DFT results

| formula | symmetry | case | theory | remark | result |
|---|---|---|---|---|---|
| low quartz (O2Si) | - | F_i–S_O, charge 0, spin 1/2, about C1 symmetry, nucleus: S with 1 Si at 2.09 Å, part of the defect and with the most spin | DD-PBE0 on HSE06 geometries | - | quadrupole coupling eQVzz/h of ³³S -40.4 MHz; net spin on the atom (in its Voronoi cell) 0.849 electrons |
| C | Fd-3m | S on C's site next to S on C's site, charge +1, spin 1/2, about C2h symmetry, nucleus: S with 3 C at 1.67 to 1.73 Å and 1 S at 1.70 Å, part of the defect and with the most spin, mean of 2 alike | r2SCAN on HSE06 geometries | - | quadrupole coupling eQVzz/h of ³³S 11.1 MHz; net spin on the atom (in its Voronoi cell) 0.208 electrons |
| baddeleyite-type HfO2 | - | Sn_Hf–S_O, charge +1, spin 1/2, on the O site with 3 Hf at a mean 2.08 Å, about C1 symmetry, nucleus: S with 1 Sn at 2.33 Å, 2 O at 2.37 to 2.61 Å and 3 Hf at 2.48 to 2.88 Å, part of the defect and with the most spin | PBEsol on HSE06 geometries | this charge is never the stable one | quadrupole coupling eQVzz/h of ³³S -24.3 MHz; net spin on the atom (in its Voronoi cell) 0.438 electrons |
| Si | - | S_Si–S_Si, charge +1, spin 1/2, about D3d symmetry, nucleus: S with 3 Si at 2.29 to 2.30 Å, part of the defect, 2.29 Å from the atom with the most spin, mean of 2 alike | PBEsol on HSE06 geometries | probably depends on the cell's size; sensitive to the k-mesh | quadrupole coupling eQVzz/h of ³³S 26.5 MHz; net spin on the atom (in its Voronoi cell) 0.022 electrons |
| Ge | - | S_Ge–Ga_Ge, at the measured lattice, charge 0, spin 1/2, about C3v symmetry, nucleus: S with 3 Ge at 2.48 to 2.49 Å and 1 Ga at 2.52 Å, part of the defect, 2.48 Å from the atom with the most spin | PBEsol on HSE06 geometries | the cell is far too small for this state; sensitive to the k-mesh | quadrupole coupling eQVzz/h of ³³S 7.68 MHz; net spin on the atom (in its Voronoi cell) 0.049 electrons |
| OZn | - | S_O–Na_Zn, charge 0, spin 1/2, about C3v symmetry, nucleus: S with 3 Zn at 2.28 Å and 1 Na at 2.60 Å, part of the defect and with the most spin | DFT-HSE06 | this charge is never the stable one | quadrupole coupling eQVzz/h of ³³S -35.1 MHz; field-gradient asymmetry η 0.00; net spin on the atom (in its Voronoi cell) 0.648 electrons; net s spin on the atom (in its PAW sphere) 0.012 electrons; net p spin on the atom (in its PAW sphere) 0.413 electrons |
| AlN | - | S_N–Ge_Al, charge +1, spin 1/2, about Cs symmetry, nucleus: S with 3 Al at 2.23 to 2.27 Å and 1 Ge at 2.34 Å, part of the defect, 2.34 Å from the atom with the most spin | DD-PBE0 on HSE06 geometries | this charge is never the stable one | quadrupole coupling eQVzz/h of ³³S -6.05 MHz; net spin on the atom (in its Voronoi cell) -0.004 electrons |